Calculated properties

Calculations on Al on Hf's site next to Nb on Hf's site in monoclinic HfO2 (space group P21/c) (charge -1, spin 1/2, about C1 symmetry, nucleus: Nb with 7 O at 2.02 to 2.25 Å, part of the defect and with the most spin) with PBEsol on HSE06 geometries (remark: transition-metal guests' couplings missed their lab check; much of the isotropic part may be the PAW potential's error; the PAW potential put a test molecule's isotropic part far off; the orbital term is left out, and may be large) yield an isotropic ⁹³Nb hyperfine coupling a of -139 MHz.

With PBEsol on HSE06 geometries, we obtain for Nb at the Ga position in zinc blende gallium(III) phosphide (charge +1, spin 1/2, about D2d symmetry, nucleus: Nb with 4 P at 2.42 Å, part of the defect and with the most spin) (remark: transition-metal guests' couplings missed their lab check; much of the isotropic part may be the PAW potential's error; the PAW potential put a test molecule's isotropic part far off; the orbital term is left out, and may be large) an isotropic ⁹³Nb hyperfine coupling a of -20.7 MHz.